DFT results

When Te$_2$SO$_7$ in #31 is calculated with r2SCAN+rVV10 and r2SCAN, the C$_{44}$ is 28.1 GPa, the C$_{55}$ is 28.3 GPa and the C$_{66}$ is 24.0 GPa.

We ran r2SCAN on Na5Dy4Si4O16F in I-4 and found that its C$_{16}$ is -7.0 GPa.

When Ba$_2$MgP$_2$ in #36 is calculated with r2SCAN+rVV10 and r2SCAN, the C$_{11}$ is 85.3 GPa, the C$_{12}$ is 23.1 GPa, the C$_{13}$ is 26.8 GPa, the C$_{22}$ is 64.7 GPa, the C$_{23}$ is 32.5 GPa and the C$_{33}$ is 64.4 GPa.

When C$_6$H$_{15}$NO$_8$ in #4 is calculated with r2SCAN+rVV10 and r2SCAN, the C$_{11}$ is 29.4 GPa, the C$_{12}$ is 20.6 GPa, the C$_{13}$ is 14.8 GPa, the C$_{22}$ is 84.1 GPa, the C$_{23}$ is 12.3 GPa and the C$_{33}$ is 28.8 GPa.

We ran r2SCAN+rVV10 and r2SCAN on BaAg$_2$ZrS$_4$ in #23 and found that its C$_{44}$ is 10.9 GPa, its C$_{55}$ is 7.9 GPa and its C$_{66}$ is 18.0 GPa.

When AgAlGeO$_4$ in #82 is calculated with r2SCAN, the C$_{16}$ is 2.1 GPa.

When Zn$_3$Al$_2$SeS$_5$ in #146 is calculated with r2SCAN, the C$_{11}$ is 86.2 GPa, the C$_{12}$ is 33.3 GPa, the C$_{13}$ is 31.3 GPa, the C$_{33}$ is 125 GPa, the C$_{44}$ is 27.2 GPa and the C$_{14}$ is 0.2 GPa.

When AgCd$_2$GaSe$_4$ in #121 is calculated with r2SCAN+rVV10 and r2SCAN, the C$_{11}$ is 71.4 GPa, the C$_{12}$ is 51.5 GPa, the C$_{13}$ is 51.1 GPa, the C$_{33}$ is 65.5 GPa, the C$_{44}$ is 22.0 GPa and the C$_{66}$ is 23.4 GPa.

When wurtzite-stannite CZGeS is calculated with r2SCAN, the C$_{44}$ is 31.6 GPa, the C$_{55}$ is 31.1 GPa and the C$_{66}$ is 34.9 GPa.

We ran r2SCAN+rVV10 and r2SCAN on cadmium(II) selenide in #186 and found that its C$_{11}$ is 74.4 GPa, its C$_{12}$ is 47.4 GPa, its C$_{13}$ is 40.0 GPa, its C$_{33}$ is 83.1 GPa and its C$_{44}$ is 12.2 GPa.

When InSnO$_2$F in #99 is calculated with r2SCAN+rVV10 and r2SCAN, the C$_{11}$ is 141 GPa, the C$_{12}$ is 69.9 GPa, the C$_{13}$ is 49.1 GPa, the C$_{33}$ is 63.4 GPa, the C$_{44}$ is 12.5 GPa and the C$_{66}$ is 82.1 GPa.

When InAl$_2$N$_3$ in #9 is calculated with r2SCAN, the C$_{11}$ is 358 GPa, the C$_{12}$ is 119 GPa, the C$_{13}$ is 82.3 GPa, the C$_{22}$ is 356 GPa, the C$_{23}$ is 88.0 GPa and the C$_{33}$ is 370 GPa.